Calculations on interstitial H in a stack of a-Al2O3 between Mo(110) electrodes, O-enriched by 6.2 per nm² (at a depth of 3.3 Å into the electrode from interface 1, 8.9×10¹³ cm⁻²) with HSE (remark: one site in one model; only its sign was checked against measurements) yield an electron Schottky barrier shift (positive if the effective work function rises) of -0.03 eV.
Calculations on gaseous Ga(SMe)3 (name: tris(methanethiolato)gallium) with B2GP-PLYP-D3(BJ)//ωB97X-D3(BJ) (remark: not checked against measurements) yield a VIE of 8.90 eV, an AIE of 8.58 eV, an AEA of 0.77 eV and a VDE (anion) of 2.00 eV.